Computed values

With PBE, we obtain for D03 triiron aluminide a net magnetic moment of 1.5 μB/atom. In the lab, it shows a saturation moment per atom of 1.3 μB. With WC, we obtain for the SC16 gallium(III) arsenide (110) surface (No. 205) (slab thickness = 4.9 Å) (remark: doubtful: it includes the strain energy of another functional's geometry) a surface energy of 0.6 J/m2. In the lab, GaAs (F-43m) shows a surface energy of 0.73 J/m² (single crystal, (110) face, indentation bend fracture). Calculations on an antimony dopant on a tin site (Sb(Sn)) in alpha-PbO2-type stannic oxide (substitution level 1/8) with PBE yield a lattice constant a of 4.814 Å, a lattice constant b of 5.857 Å, a lattice constant c of 5.341 Å, a mean distance from the doped site to its 6 nearest neighbours of 2.065 Å and a change in volume per atom of 1.741 %. Calculations on the Cu3Sn (0001) surface (No. 194) (slab thickness = 6.5 Å) with PBE yield a surface energy of 0.9 J/m2. With PBE, we obtain for Zn substituting for Ga in ScInGaN3 (P3m1) (1 in 4) (remark: doubtful) a net spin moment of the cell of 0.277 μB and a largest spin moment on one atom of 0.040 μB. With MACE-MPA-0 (machine-learned potential), we obtain for a sulfur dopant on a nitrogen site (S(N)) (next to 1 Si) in ZnSiN2 (zinc silicon nitride) (No. 160) (substitution level 1/14) a substitution energy of 1.4 eV. Calculations on the NiAs-type nickel(II) telluride (11-20) surface (No. 194) (slab thickness = 7.9 Å) with PBEsol yield a mean distance to the nearest neighbour of 2.508 Å, a distance between the film's outermost nuclei of 6.058 Å and a shortest distance between two atoms of 2.469 Å. With LDA, we obtain for a cadmium dopant on a gallium site (Cd(Ga)) (next to 1 Ga and 3 Se) in ordered GaSe0.5S0.5 (No. 187) (substitution level 1/16) (remark: doubtful: it includes the strain energy of another functional's geometry) a substitution energy of 1.3 eV. With PBE, we obtain for the AuMg3 (0001) surface (No. 165) (slab thickness = 8.6 Å) a mean distance to the nearest neighbour of 2.790 Å, a distance between the film's outermost nuclei of 7.103 Å and a shortest distance between two atoms of 2.776 Å. With PET-MAD-S 1.6 (machine-learned potential), we obtain for the Ge4Pt (101) surface (No. 125) (slab thickness = 7.6 Å) a surface energy of 0.4 J/m2. Calculations on neutral arsenic on the phosphorus site (As(P)) in ordered AlAs0.5P0.5 (No. 115) (32-atom cell, μi = μi(pure element)) with vdW-DF-cx (remark: doubtful: it includes the strain energy of another functional's geometry) yield a formation energy of 0.2 eV. With PBEsol, we obtain for a thin (10-10)-oriented layer of PdTe2 (palladium ditelluride) (≈10 Å thick, Te → S substitution at the outermost Te sites) a calculated band gap of 0.0 eV. Calculations on ordered ZnSe0.2Te0.8 (No. 160) with r2SCAN+D3(BJ) yield a hole mass (harmonic mean over directions) of 0.245 m_e. With LDA, we obtain for the (110) surface of SnS2 (tin(IV) sulfide) (No. 122) (slab thickness = 7.6 Å) a mean distance to the nearest neighbour of 2.327 Å, a distance between the film's outermost nuclei of 6.293 Å and a shortest distance between two atoms of 2.210 Å. Calculations on a sheet of Zr2TiSe6 with PBE yield an ionization energy of 5.4 eV. With r2SCAN, we obtain for a neutral vacancy on the arsenic sublattice (V(As)) (site 2 of 2) in ordered InP0.5As0.5 (No. 160) (32-atom cell, μi = μi(pure element)) a formation energy of 2.8 eV.